DFT results

We ran RPBE ΔSCF on r2SCAN+rVV10 geometries on a Ta atom (bonded to 5 F, and to Rh of the surface) of intact adsorbed TaF5 on pristine Rh(111) (areal coverage of 1.01 per square nanometer) (remark: not checked against measurements; less sure for a transition metal in a compound) and found that its work-function-corrected Ta 4f7/2 binding energy shift vs. Ta with 5 bonded F neighbours in TaF₅ vapour (Φ of the adsorbate-free surface added) is -4.63 eV.

When a near-interface As dangling bond back-bonded to one Al, one Ga and one In in Al₂O₃/As-terminated In₀.₅Ga₀.₅As(001) (0.8 Å into the In0.5Ga0.5As from interface 2, the lower As-terminated (001) face of In0.5Ga0.5As against Al2O3, Fermi level at the VBM of In0.5Ga0.5As, against H2 molecules) is calculated with HISS (remark: one site in one model; not checked against measurements), the formation energy starting from the H-saturated site, charge state q = -1 is 0.89 eV.

We ran r2SCAN ΔSCF on r2SCAN+rVV10 geometries on a C atom (bonded to 3 H and O) of intact adsorbed MeOH on clean GaAs(110) slab (areal coverage of 0.74 per square nanometer) (remark: not checked against measurements; less sure, as electrons probably drifted into a level that the hole pulls down) and found that its C 1s XPS chemical shift from C bound to 3 H and one O in gaseous methanol is -0.53 eV and its final-state (screening) part of the C 1s shift (relative to C bonded to 3 H and O in gaseous MeOH) is -1.94 eV.

We ran RPBE + a Boltzmann size-effect model on L12 ScIr₃ (single-crystalline, specularity parameter p = 0, average over crystal orientations) (remark: not checked against measurements; its bulk resistivity comes from a calculation that missed its lab check) and found that its thin-film resistivity at 295 K and 5 nm thickness is 29.8 micro-ohm cm, its thin-film resistivity at 295 K and 10 nm thickness is 26.3 micro-ohm cm, its thin-film resistivity at 295 K and 20 nm thickness is 24.6 micro-ohm cm and its thin-film resistivity at 295 K and 50 nm thickness is 23.6 micro-ohm cm.

When an O atom (in Cl2HHfO2; bonded to O and Hf; accepting an H bond from O) of the adsorbed product of the step O-HfCl3* + H2O2 → O-HfCl2(OOH)* + HCl (earlier: HfCl4 binds at O-H and loses Cl as HCl) on α-cristobalite SiO₂(101) slab with single (Q3) silanols at a coverage of 4.9 nm⁻² (areal coverage of 0.61 per square nanometer) is calculated with r2SCAN ΔSCF on r2SCAN+rVV10 geometries (remark: not checked against measurements; the product may have lower forms; less sure, as electrons probably drifted into a level that the hole pulls down), the O 1s BE shift (ref. O bound to H and O in H₂O₂ gas) is -1.71 eV and the final-state (screening) part of the O 1s shift (relative to O bonded to H and O in gaseous H2O2) is -2.19 eV.

When the solution-phase equilibrium HO₂⁻ + [Ca(H₂O)₈]²⁺ ⇌ [Ca(HO₂)(H₂O)₆]⁺ + 2 H₂O (solvent: water) (ligand, in any protonation state: peroxide) is calculated with PBE0-D3(BJ)/SMD//B3LYP-D4 with 12 explicit outer waters (remark: the same calculation in ωB97M-V/SMD missed its lab check; the method's mean absolute error on like measurements is 2.2 log units), the decadic logarithm of the complexation constant at 25 °C is 3.8.

We ran r2SCAN on an O atom (bonded to 1 In, 1 Ga and 2 Zn at 1.84 to 2.14 Å) in amorphous oxide with a metal composition of In:Ga:Zn = 1:4:1 (pristine, quenched model 2) (remark: such values missed their lab check; a learned potential made the glass) and found that its ¹⁷O quadrupole coupling constant (C_Q) is 3.13 MHz and its quadrupolar asymmetry is 0.72.

When the reaction of Si(OH)₂(CH₃)(NHSiH₃) with H₂O in water to give Si(OH)₃(CH₃) and SiH₃(NH₂) (pure water as a continuum only, non-dissociated solutes at 1 mol/L) is calculated with PBE0-D3(BJ)/SMD//B3LYP-D4 (remark: checked against only a few measurements), the reaction Gibbs energy ΔrG at 25 °C is -35.1 kJ mol⁻¹.

When missing oxygen atom in amorphous In-Ga-Zn oxide with In, Ga and Zn in the atomic ratio 1:3:6 (site-averaged, N = 3, O-site neighbors: 4 Zn) is calculated with HSE06 (remark: a learned potential made the glass; not checked against measurements; the RPA puts such levels lower in energy; some of its traps are shallow in r2SCAN, and may ionise in a larger cell), the (+2/0) thermodynamic transition level below the conduction band edge is 0.48 eV, the (+2/0) charge transition level below the conduction band minimum, after any downhill hop in each charge state is 0.23 eV and the (+2/0) level depth below EC, both charge states fixed at one site is 0.48 eV.

When the aqueous cleavage of the Si-O bond of Si(CH3)3-OSiH3 (a cluster model of a low-k organosilicate) by water (helped by H2PO4⁻) (reactants plus 3 explicit H2O, etchant conc. 1 M, direct non-adduct route) is calculated with ωB97M-V/SMD//B3LYP-D4 (remark: this method missed its lab check), the Gibbs free energy of the reactant complex relative to the separated reactants at 25 °C is 18.8 kJ mol⁻¹, the Gibbs free energy of the transition state (Si–O formation, Si–O cleavage and 4 H transfers) relative to the separated reactants at 25 °C is 128.6 kJ mol⁻¹ and the relative Gibbs energy of the post-reaction complex (25 °C, separated reactants as zero) is 32.1 kJ mol⁻¹.

When the P-vacancy pair (P_Si–V_Si) in 4H-SiC (4H polytype, charge -1, spin 1, on the hexagonal site of Si and the quasi-cubic site of Si, about Cs symmetry, nucleus: P with 4 C at 1.69 to 1.86 Å, part of the defect, 3.73 Å from the atom with the most spin) is calculated with PBEsol on HSE06 geometries, the atomic spin population (Voronoi partitioning) is 0.000 electrons.

We ran B2GP-PLYP-D3(BJ)//ωB97X-D3(BJ) on the production of OH⁻ plus SnF(OH)₂ by dissociative attachment of a free electron to vapor-phase SnF(OH)₃ (remark: not checked against measurements) and found that its thermochemical threshold at 0 K is 1.95 eV.